EDIP (force field) gives 3C-SiC (#216) (+1.5% biaxial strain in the (111) plane) an energy relative to the unstrained cell of 7.262 meV/atom and a mean in-plane stress, positive in tension of 7.337 GPa.
DFT (LDA) predicts that Nb1 S8 Ta1 Ti1 Zr1 (#10) (on the lattice of HfZrTaNbS8) has a calculated band gap of 0.00 eV.